{"formula": "MgSnO2", "sg": "P4mm", "xc": "PBE0@PBE", "calculated Eg [eV]": 3.16}
{"formula": "HfTi2Se6", "case": "two-dimensional crystal, in-plane uniaxial ε = +2.4%, ⊥ shortest lattice translation", "xc": "HSEsol", "remark": "doubtful: the step to a band edge, which was taken from another method's bands, may not hold here", "E_vac − E_VBM [eV]": 5.39}